Calculated properties

We ran DFT-LDA on Hf₂Ti₂O in P3̄m1 and found that its density of states within about 0.2 eV of the Fermi level is 0.835 states/eV per atom.
When Hf₄ZrCu in P4/mmm is calculated with rev-vdW-DF2 (remark: doubtful: it includes the strain energy of another functional's geometry), the formation energy is -0.06 eV/atom.